When the complex formed by oxygen-site carbon and hafnium-site titanium in monoclinic hafnia (charge +1, spin 1/2, on the O site with 3 Hf at a mean 2.08 Å, about C1 symmetry, nucleus: Hf with 7 O at 2.02 to 2.34 Å, 3.12 Å from the atom with the most spin) is calculated with PBEsol on HSE06 geometries (remark: hardly checked against measurements for such a metal; this charge is never the stable one; the isotropic part lacks core polarization), the isotropic ¹⁷⁷Hf hyperfine coupling a is 19.9 MHz and the axial ¹⁷⁷Hf hyperfine coupling b (A∥ = a + 2b) is 2.43 MHz.